Computed values

DFT (r2SCAN) run on orthorhombic BaSi2 [Pnma], (010) surface, ending in Si over Ba2Si2 finished: mean tensile surface stress (τ11 + τ22)/2 = 0.1 N/m
DFT (r2SCAN) run on Mn2Au [I4/mmm], (001) surface, ending in half a plane of Au over Mn finished: mean tensile surface stress (τ11 + τ22)/2 = 0.9 N/m
DFT (r2SCAN) run on InCo2Y [#51], (001) surface, In termination above Y finished: mean tensile surface stress (τ11 + τ22)/2 = 0.7 N/m
DFT (r2SCAN) run on Heusler InAu2Sm, (110) surface, InAu2Sm termination above InAu2Sm finished: mean tensile surface stress (τ11 + τ22)/2 = 1.8 N/m
DFT (r2SCAN) run on HgAg2GeS4 [#121], (001) surface, half a layer of Ag termination above 2 S finished: mean tensile surface stress (τ11 + τ22)/2 = 0.0 N/m
DFT (r2SCAN) run on Ir2CaB2 [#70], (111) surface, Ca termination above B finished: mean tensile surface stress (τ11 + τ22)/2 = 1.3 N/m
r2SCAN+rVV10 run on SnAg2Te2S [#36], (110) surface, SnTeS termination above Ag finished: mean tensile surface stress (τ11 + τ22)/2 = 0.1 N/m
DFT (r2SCAN) run on delafossite CuTaN2 [R-3m], (01-15) surface, ending in half a plane of Cu over TaN2 finished: mean tensile surface stress (τ11 + τ22)/2 = 0.9 N/m
r2SCAN+rVV10 run on HfCu4Te4 [#121], (001) surface, Cu termination above 2 Te finished: mean tensile surface stress (τ11 + τ22)/2 = 0.1 N/m
DFT (r2SCAN) run on BiIn6 [#148], (10-11) surface, In termination above In and In finished: mean tensile surface stress (τ11 + τ22)/2 = 0.6 N/m
DFT (r2SCAN) run on ZnPtY [#62], (001) surface, Zn termination above Pt finished: mean tensile surface stress (τ11 + τ22)/2 = 0.6 N/m
r2SCAN+rVV10 run on InAgTeSe [#9], (010) surface, Ag termination above InTeSe finished: mean tensile surface stress (τ11 + τ22)/2 = 0.5 N/m